Simulation summary

Formula & Case & Theory & Remark & Initial-state O 1s binding-energy shift (relative to its element's mean in the defect-free film) [eV] & Initial-state O 1s binding-energy shift (relative to the same atom without the defect) [eV] \\
\hline
amorphous indium gallium zinc oxide with an atomic ratio of In:Ga:Zn = 2:1:2 & O atom (bonded to 2 In and 2 Zn; 2.67 Å from the defect) at an O vacancy holding two H (charge +2; as one H on metal and a hydroxyl; the missing O was bonded to 2 In and 1 Zn; nearest metals In at 1.8 Å, Zn at 2.5 Å, Zn at 2.7 Å, In at 2.8 Å and Zn at 3.2 Å) & DFT (r2SCAN) & not checked against measurements; a learned potential made the glass; the structure isn't a minimum in HSE06; includes a lasting rearrangement of the glass; without the cell's charged background, about 0.2 eV higher per unit of positive charge; with the core hole its sign may differ & 0.23 & 0.39 \\
non-crystalline Ga₂O₃ & O atom (bonded to 3 Ga; 2.89 Å from the defect) at an O vacancy (charge +2; the missing O was bonded to 3 Ga; nearest metals Ga at 1.8 Å, Ga at 2.5 Å, Ga at 2.5 Å, Ga at 2.5 Å and Ga at 3.1 Å) & DFT (r2SCAN) & not checked against measurements; a learned potential made the glass; includes a lasting rearrangement of the glass; without the cell's charged background, about 0.2 eV higher per unit of positive charge; with the core hole its sign may differ & 0.66 & 0.05 \\